Computed values

1. PbSe(10-10) surface in P6$_{3}$/mmc, t$_{film}$ = 14.6 Å: DFT (r2SCAN) electron affinity 4.22 eV [observed: PbSe (Fm-3m): electron affinity = 4.2 eV]
2. PbClI in P3m1, 2D form, thickness of 3 layers: HSE12 (remark: doubtful) electron affinity 3.51 eV
3. SrHN(110) surface in I4mm, t$_{film}$ = 10.6 Å: r2SCAN+SOC electron affinity 1.02 eV
4. LiMgCl2Br in P21/m, (010) surface, 9.4 Å film: WC electron affinity 2.08 eV